DFT results

formula & symmetry & functional & static dielectric constant \\
\hline
cubic ordered Sn0.5Si0.5O2 & F-43m, #216 & GGA-PBEsol & 4.4 \\
trigonal Ga5AlN6 & P31m, #157 & GGA-PBE & 10.5 \\